DFT results

Calculations on an In atom (with a share of the trapped electrons; neighbours O at 2.12, 2.16, 2.31 and 2.39 Å; nearest metal Zn at 3.13 Å; 1.86 Å from the defect) at an O vacancy (charge 0; the missing O was bonded to 4 In; nearest metals In at 1.9 Å, In at 2.3 Å, In at 2.6 Å, In at 2.6 Å and In at 2.8 Å) in amorphous In-Ga-Zn-O (In:Ga:Zn = 3:1:1) with r2SCAN (remark: a learned potential made the glass; it may ionize in a larger cell) yield a gain of s electrons in the atom's sphere (relative to the same atom without the defect) of 0.15.